We ran RPBE on rescaled r2SCAN geometries on S trapped at a vacancy of W in NW [Pm-3m] (S coordinated by 3 W and 3 N, host N displaced from the lattice sites) (remark: not checked against measurements; the lowest interstitial has a host atom off its site, which may take a high barrier to reach; in the undisturbed crystal it would dissolve less, bind to vacancies more strongly and perhaps move faster) and found that its binding energy of interstitial S to the vacancy (positive if they attract, without zero-point energy) is 3.43 eV and its binding energy of interstitial S to the vacancy (positive if they attract, with zero-point energy from r2SCAN) is 3.43 eV.

When S trapped at a vacancy in Al [Fm-3m] (S coordinated by 9 Al) is calculated with RPBE on rescaled r2SCAN geometries (remark: not checked against measurements), the binding energy of interstitial S to the vacancy (positive if they attract, without zero-point energy) is 1.68 eV and the binding energy of interstitial S to the vacancy (positive if they attract, with zero-point energy from r2SCAN) is 1.72 eV.

We ran DFT (r2SCAN) on S trapped at a vacancy of Al in Al3Ti [I4/mmm] (most stable Al vacancy site, S with 4 Ti and 8 Al neighbors) (remark: not checked against measurements) and found that its binding energy of interstitial S to the vacancy (positive if they attract, without zero-point energy) is 4.61 eV and its binding energy of interstitial S to the vacancy (positive if they attract, with zero-point energy) is 4.64 eV.